With r2SCAN, we obtain for LiEuCu2As2 (lithium europium copper arsenide) [P-3m1, #164] a bulk modulus of 77 GPa.